With HSE06, we obtain for tetragonal BaLa$_{2}$Nb$_{2}$O$_{9}$ (space group I4/mmm, #139) (under uniaxial strain of +1% in the [100] direction, other dimensions fixed) a calculated band gap of 2.93 eV.
Calculations on monoclinic C$_{2}$N$_{2}$O$_{6}$S$_{2}$ (space group C2/c, #15) with HSE06+D3(BJ) yield an atomic volume of 13.1 Å³ per atom.
With Stillinger-Weber (force field), we obtain for Cd5ZnSTe5 (space group P3m1) (remark: without LO-TO splitting) a highest-frequency Γ mode without LO–TO splitting of 334 cm-1.
Calculations on monoclinic C$_{5}$H$_{12}$N$_{2}$S (space group P2$_{1}$/c, #14) with HSEsol (remark: doubtful) yield an electron effective mass of 2.82 mₑ.